Crystal & Space group & System & Theory & Result \\
\hline
RbNaNpBr6 & P-31c & - & r2SCAN+rVV10 & electron density-of-states effective mass 9.1 m₀; N$_{c}$ at 300 K 6.9e+20 cm^-3; E(next same-spin CB) − E(lowest CB) 0.00 eV; energy distance to the bottom of the conduction band of opposite spin 0.62 eV; m$_{h}$* 17 m₀; m$_{h}$* (DOS) 10 m₀ \\
K$_{6}$AmO$_{6}$ & R$\bar{3}$, No. 148 & - & r2SCAN & O 2p orbital occupancy per atom 4.9; mean energy of the filled oxygen 2p states measured from the valence band edge -1.90 eV \\
Sr$_{3}$IrAu & C2/m, No. 12 & recoil-free γ-ray resonance absorption by iridium-193 & r2SCAN & iridium isomer shift referenced to metallic iridium 2.25 mm/s \\
Rb4P2O7 & P63/mmc & - & HSE06 & theoretical electronic band gap 5.35 eV \\
YRh$_{2}$Si$_{4}$ & Pnma, No. 62 & - & r2SCAN & real part ε$_{1}$ of the complex permittivity for 633 nm light 12; ε$_{2}$ at 633 nm 17 \\
LaCu$_{2}$Sb$_{2}$O$_{4}$Se$_{2}$ & I4/mmm, No. 139 & - & r2SCAN+rVV10 & unsigned quadrupole coupling constant (QCC) of Cu 10.7 MHz; highest pure quadrupole resonance frequency of copper 5.37 MHz; EFG V$_{zz}$ (Sb) -16.9 ×10²¹ V/m²; Sb quadrupolar asymmetry parameter η$_{Q}$ 0.00; unsigned quadrupole coupling constant (QCC) of Sb 221 MHz; highest pure quadrupole resonance frequency of antimony 66.4 MHz \\
Y$_{2}$Pd$_{9}$Zn & P4/mmm, No. 123 & - & r2SCAN & C11 177 GPa; C12 124 GPa; C13 130 GPa; C33 180 GPa; C44 72.7 GPa; C66 60.9 GPa \\
YMg$_{7}$Ag$_{5}$ & Imm2, No. 44 & - & r2SCAN & Drude plasma frequency 4.31 eV; root mean square (RMS) electron velocity on the Fermi surface 5.41 ×10⁵ m/s; resistivity–mean free path product (ρλ) 15.6 ×10⁻¹⁶ Ω m²; minimum plasma frequency 4.24 eV; largest principal plasma frequency 4.45 eV; product of resistivity and electron mean free path along the most favourable axis 14.4 ×10⁻¹⁶ Ω m² \\
Zr$_{6}$PdIn & I4/mmm, No. 139 & - & r2SCAN & interband contribution to ε$_{2}$ at 0.5 eV 95; interband contribution to ε$_{2}$ at 0.75 eV 61; interband contribution to ε$_{2}$ at 1 eV 49; interband contribution to ε$_{2}$ at 1.25 eV 37; interband contribution to ε$_{2}$ at 1.5 eV 29; interband contribution to ε$_{2}$ at 2 eV 24 \\
Co$_{2}$NiGa & Cmcm, No. 63 & - & r2SCAN & worst-axis ρ$_{0λ}$ 27.2 ×10⁻¹⁶ Ω m² \\
Ag$_{2}$ZnO$_{4}$ & I4$_{1}$/a, No. 88 & - & r2SCAN & CBM effective mass 2.00 m₀ \\
Na$_{2}$MgO$_{2}$ & P2$_{1}$/c, No. 14 & - & HSE06 & theoretical electronic band gap 3.91 eV \\